At the r²SCAN+rVV10 level, the band of the rock of CH3 bonded to Si (mixed with the wag of SiH2 bonded to C and Ge; 2 modes per cell) at the reacting site after the step SiH3CH3(g) → SiH2CH3* + H* (at neighbouring atoms of two dimers in one row (bare Ge and bare Ge)) on clean Si(001)-2×1 (2.4 nm² cell) (remark: the product may have lower forms) shows a harmonic wavenumber of the band's lowest mode of 852 cm-1 and a harmonic wavenumber of the band's highest mode of 886 cm-1.
At the r²SCAN+rVV10 level, the band of the antisymmetric deformation of CH3 bonded to C (mixed with the scissor of CH2 bonded to C and N; 4 modes per cell) at the reacting site after the step O-H* + O-Hf(NEtMe)3* → (O)2Hf(NEtMe)2* + HNEtMe (earlier: Hf(NEtMe)4 binds at O-H and loses NEtMe as HNEtMe) on amorphous SiO2 with 4.1 OH per nm² (1.5 nm² cell) (remark: such values missed their lab check in r2SCAN+rVV10; one small patch, and a learned potential made the glass; the product may have lower forms) shows a harmonic wavenumber of the band's lowest mode of 1481 cm-1 and a harmonic wavenumber of the band's highest mode of 1496 cm-1.
According to r²SCAN+rVV10, the band of the N-C stretch of CH2 bonded to C and N (mixed with the N-C stretch of CH3 bonded to N; rock of CH3 bonded to C; 2 modes per cell) at the reacting site after the step N-H* + Hf(NEtMe)4 → N-Hf(NEtMe)3* + HNEtMe on β-Si3N4(0001) with 6.0 NH2 and 6.0 NH per nm² (1.5 nm² cell) (remark: such values missed their lab check in r2SCAN+rVV10; the product may have lower forms) has a harmonic wavenumber of the band's lowest mode of 1154 cm-1, a harmonic wavenumber of the band's highest mode of 1165 cm-1, a harmonic wavenumber (as seen by a field normal to the surface) of 1165 cm-1 and a harmonic wavenumber (as seen by a field parallel to the surface) of 1154 cm-1.